DFT (r2SCAN) run on Ca3Pt4Ga4 in I-42m, neutral Ca vacancy (site 1 of 2), 33-atom cell finished: electronic density of states near the Fermi level (within about 0.4 eV) = 0.370 states/eV per atom
DFT (PBEsol) run on orthorhombic Pt₂Cu₅Zn in Pbam, neutral vacancy on the Zn sublattice, 32 atoms per supercell finished: electronic density of states near the Fermi level (within about 0.4 eV) = 0.354 states/eV per atom
DFT (r2SCAN) run on orthorhombic CdAg₅Al₁₀ in Imm2, middle pair finished: shortest Cd···Cd pair distance d_min = 4.064 angstrom
r2SCAN+rVV10 run on orthorhombic Mg₃Hf₂ZrNi₃ in Amm2 finished: E_f = -0.15 eV atom⁻¹
r2SCAN+SOC run on rhombohedral Ti₂Nb₂C₃N (11-20) surface in R-3m, 6.2 Å slab (remark: doubtful: it includes the strain energy of another functional's geometry) finished: specific surface energy = 3.26 J m⁻²
hybrid DFT (HSE06) run on Ba2Pt3 in Cmce, (110) surface, 7.3 Å film (remark: doubtful: it includes the strain energy of another functional's geometry) finished: specific surface energy = 0.91 J m⁻²
MACE-MPA-0 (machine-learned potential) run on BaScSn in P4/nmm finished: softest optical mode frequency at q = 0 (negative if unstable) = 57.20 cm^-1
hybrid DFT (HSE06) run on α-V₂O₅ in Pmmn, Mn incorporated on the vanadium sublattice, x_Mn = 25% (remark: doubtful: it relaxed to a cell whose proportions differ from the given one's by over 8%) finished: computed largest eigenvalue gap in the neighborhood of the Fermi level = 2.072 eV, computed energy gap between occupied and unoccupied states = 2.072 eV, total magnetic moment per cell = 2 μ_B, maximum site-projected spin moment = 2.016 μ_B; vs experimental value: undoped V2O5 (orthorhombic, Pmmn): optical gap 2.2 eV (single crystal, optical absorption edge)